crystal & system & functional & remark & electron-impact ionization rate coefficient (Maxwellian electrons, kT = 2 eV) [m³/s] & electron-impact ionization rate coefficient (Maxwellian electrons, kT = 3 eV) [m³/s] & electron-impact ionization rate coefficient (Maxwellian electrons, kT = 5 eV) [m³/s] & electron-impact ionization rate coefficient (Maxwellian electrons, kT = 10 eV) [m³/s] \\
\hline
gaseous Mg(OH)(OEt) & name: ethoxo(hydroxo)magnesium & binary-encounter-Bethe (BEB) theory on Hartree-Fock orbitals with an ωB97M-V threshold & not checked against measurements & 3.1e-16 & 2.4e-15 & 1.5e-14 & 7.8e-14 \\
gaseous InMe2(CH2SiMe3) & name: dimethyl(trimethylsilylmethyl)indium & binary-encounter-Bethe (BEB) theory on Hartree-Fock orbitals with an ωB97M-V threshold & not checked against measurements & 6.5e-16 & 5e-15 & 3.2e-14 & 1.7e-13 \\